DFT results

SiS$_{2}$ (P2$_{1}$/c, monoclinic), vanadium dopant on a Si site, 1 in 12 | DFT (LDA) | total spin magnetic moment of the cell: 1 μ_B | maximum spin magnetic moment on a single atom: 0.943 μ_B
Be2SnPbSb4 (I-4) | HSEsol | calculated band-gap energy: 0.00 eV
intermetallic LaAg$_{2}$Al$_{2}$(100) (P4/nmm, tetragonal), 11.0 Å film | GAM | density of states within about 0.2 eV of the Fermi energy: 0.777 states/eV per atom
magnesium lanthanum nickel phosphide MgLaNi$_{2}$P$_{2}$ (P$\bar{3}$m1, trigonal) | DFT-HSE06 | calculated band-gap energy: 0.00 eV
magnesium zinc tin oxide MgZnSn$_{6}$O$_{8}$, 2D sheet | DFT-PBEsol (remark: doubtful) | E$_{vac}$ − E$_{CBM}$: 2.56 eV
chalcopyrite CuAlSe2 (I-42d), Sc substituting for Cu, 1 in 8 | r2SCAN+rVV10 (remark: doubtful: the moment doesn't fit the electron count, so bands are partly filled on this k-mesh) | calculated largest spacing between adjacent energy levels near the Fermi level: 1.408 eV | calculated E$_{LUMO}$ − E$_{HOMO}$: 0.000 eV; vs expt.: undoped CuAlSe2 (I-42d): band gap 2.67 eV (direct)
VMo8 (I4/mmm), (100) surface, 9.3 Å film | DFT-r2SCAN | density of states within about 0.2 eV of the Fermi energy: 0.842 states/eV per atom
NiAuSn6 (C2/m) | MACE-MPA-0 (machine-learned potential) | minimum optical phonon frequency ω$_{min}$ at the Γ point (imaginary modes negative): 31.48 cm^-1
intermetallic V$_{3}$Ru$_{4}$Ni(100) (I4/mmm, tetragonal), 6.3 Å film | SevenNet-l3i5 (machine-learned potential) | γ$_{surf}$: 1.94 J/m2
nickel boride Ni$_{3}$B (I$\bar{4}$, tetragonal), (100) surface plane, 8.3 Å film | DFT-r2SCAN | ⟨d$_{NN}$⟩: 2.006 Å | distance between the top and bottom atomic planes of the slab: 7.607 Å | shortest nearest-neighbor distance: 1.939 Å
Mn2TiS4 (C2/m), (010) surface, 8.2 Å film | DFT-HSE06 (remark: doubtful) | vacuum work function: 5.32 eV
indium gallium arsenide In$_{4}$GaAs$_{5}$ (I$\bar{4}$, tetragonal), (100) surface plane, 14.2 Å film | DFT-HSE06 | E$_{vac}$ − E$_{CBM}$: 3.61 eV
Al4InAs2Sb3 (Cm) | DFT-r2SCAN | ΔH$_{f}$: -0.36 eV/atom
copper titanium antimonide CuTi$_{2}$Sb$_{3}$ (P$\bar{4}$m2, tetragonal), Ge dopant on a Sb site (Ge$_{\mathrm{Sb}}$) (5-fold site), 1 in 12 | r2SCAN+SOC | density of states within about 0.4 eV of the Fermi energy: 0.654 states/eV per atom
Mg$_{2}$Zr$_{4}$CN (P$\bar{3}$m1, trigonal), neutral interstitial Mg (Mg$_{\mathrm{i}}$), 32-atom cell, from the pure elements | DFT-r2SCAN | defect formation energy: 1.31 eV
SnSi$_{6}$CGe$_{6}$ (Cm, monoclinic), P dopant on a Ge site (P$_{\mathrm{Ge}}$) (site 6 of 6), 1 in 18 | DFT-r2SCAN | density of states within about 0.4 eV of the Fermi energy: 0.057 states/eV per atom
nickel tin telluride Ni$_{2}$SnTe$_{2}$ (P6$_{3}$/mmc, hexagonal), 2D sheet, 1 layer | HSE06+D3(BJ) | density of states within about 0.2 eV of the Fermi energy: 0.324 states/eV per atom
Na$_{6}$Ag$_{6}$Mn$_{6}$Te$_{11}$S (P31m, trigonal) | PBEsol+DMFT (remark: not the ground state) | maximum long-time d-shell magnetic moment in the paramagnetic phase: 4.835 μ_B | max. d-shell μ$_{inst}$: 4.852 μ_B
Hf$_{2}$S$_{3}$Se, Te dopant on a Se site (Te$_{\mathrm{Se}}$) in a sheet, 1 in 6 | DFT-r2SCAN | substitution energy: 0.93 eV
intermetallic Sr$_{2}$Ga$_{2}$Al(010) (C2/m, monoclinic), 9.2 Å film | SOGGA | vacuum work function: 3.13 eV
ZrMn$_{6}$AlInSn$_{4}$ (P$\bar{6}$m2, hexagonal) | BEEF-vdW | magnetic moment: 1.11 Bohr magnetons per atom
tantalum niobium aluminum boride TaNb$_{2}$AlB$_{8}$ (P6/mmm, hexagonal), vanadium dopant on a Ta site, 1 in 4 | DFT (LDA) | density of states within about 0.4 eV of the Fermi energy: 0.270 states/eV per atom
Ti2GaN (P63/mmc), (10-10) surface, 5.2 Å film | DFT-HSE06 | calculated band-gap energy: 0.00 eV
orthorhombic perovskite BaPbO$_{3}$, neutral Cu interstitial defect (Cu$_{\mathrm{i}}$), 30-atom cell, from the pure elements | BEEF-vdW (remark: doubtful: it includes the strain energy of another functional's geometry) | defect formation energy: 2.29 eV